DFT results

Sc4ZrNi2Bi [Fmmm], Sb substituting for Bi, 1 in 4 by HSE06 -> substitution energy -0.72 eV
HfMoCN [P31m], In substituting for Mo (3-fold site), 1 in 9 by PET-OMAD-S (machine-learned potential) -> substitution energy 2.13 eV
La₃Al₂I₂ (lanthanum aluminum iodide) [P-1, no. 2], Si_Al center (3-fold site), 1 out of 8 by LDA (remark: doubtful: it includes the strain energy of another functional's geometry) -> substitution energy -0.78 eV
Pd₆Cu₂B (palladium copper boride) [Fm-3m, no. 225], Ni_Pd center, 1 out of 24 by HSE06 -> substitution energy 0.78 eV
intermetallic Cs₄CdZnPb₂ [C2/m, no. 12], Hg_Zn center, 1 out of 4 by PET-MAD-S 1.6 (machine-learned potential) -> substitution energy -0.34 eV
intermetallic Pt₂In₃ [P-3m1, no. 164], Na_In center (6-fold site), 1 out of 18 by r²SCAN (remark: doubtful) -> substitution energy 0.24 eV
intermetallic ScNiGa₄ [P2₁/m, no. 11], Pb_Ga center (2-fold site), 1 out of 16 by GGA-PBEsol -> substitution energy 1.21 eV
Mo₇CrN₈ (molybdenum chromium nitride) [P3m1, no. 156], In_Mo center (site 3 of 3), 1 out of 14 by TM (remark: doubtful: it includes the strain energy of another functional's geometry) -> substitution energy 3.76 eV
Hf₂Ge (hafnium germanide) [I4/mcm, no. 140], Ga_Ge center, 1 out of 8 by AM05 (remark: doubtful: it includes the strain energy of another functional's geometry) -> substitution energy 0.68 eV
intermetallic MgLa₂Sn₈ [Cmmm, no. 65], Ge_Sn center (site 2 of 3), 1 out of 24 by r²SCAN (remark: doubtful: this method may have relaxed the cell to another structure than the given one) -> substitution energy 0.24 eV
Sc₄Ge₂O [I4/mmm, no. 139], In_Ge center, 1 out of 10 by r²SCAN -> substitution energy 1.06 eV
intermetallic Cu₂Al₃ [P-3m1, no. 164], Ir_Cu center, 1 out of 12 by r2SCAN+SOC (remark: doubtful) -> substitution energy -2.54 eV
NiAl₂O₄ (nickel aluminum oxide) [I4₁/amd, no. 141], W_Ni center, 1 out of 4 by LDA (remark: doubtful: it includes the strain energy of another functional's geometry) -> substitution energy 1.49 eV
beta-InSe, Ga_In center, 1 out of 16 by LDA (remark: doubtful: it includes the strain energy of another functional's geometry) -> substitution energy -0.01 eV
2H delafossite AgAlO₂, Tl_Al center, 1 out of 8 by GGA-PBEsol -> substitution energy 7.96 eV
Ta7WC4 [Pm], Mo substituting for Ta (site 5 of 7), 1 in 14 by GGA-PBEsol -> substitution energy 0.80 eV
WMoS₂Te₂ [R3m, no. 160], Br_S center (next to 3 Mo), 1 out of 8 by GGA-PBEsol (remark: doubtful: it includes the strain energy of another functional's geometry) -> substitution energy 1.04 eV
intermetallic Ta₂CuAl₅ [P4/mmm, no. 123], Au_Cu center, 1 out of 4 by MACE-MPA-0 (machine-learned potential) -> substitution energy 0.21 eV
L12 Pt3In [Pm-3m], Ir substituting for Pt, 1 in 24 by HSE06 -> substitution energy 0.92 eV
Ruddlesden-Popper Sr₂TiO₄, Cd_Sr center, 1 out of 10 by GGA-PBEsol -> substitution energy 4.70 eV
Na₂AcSbTe₄ [P2/m, no. 10], Bi_Te center (next to 2 Ac, 3 Na and 1 Sb), 1 out of 16 by PET-OMat-S (machine-learned potential) -> substitution energy 2.08 eV
AlB₂ (aluminum boride) [P6/mmm, no. 191], F_B center, 1 out of 36 by GGA-PBEsol (remark: doubtful) -> substitution energy 1.29 eV
P₂WO₈ [P-1, no. 2], H_O center (site 4 of 6), 1 out of 32 by rVV10 (remark: doubtful: the cell isn't fully relaxed) -> substitution energy 4.86 eV
CdCN₂ [R-3m, no. 166], Be_Cd center, 1 out of 13 by r²SCAN -> substitution energy -1.00 eV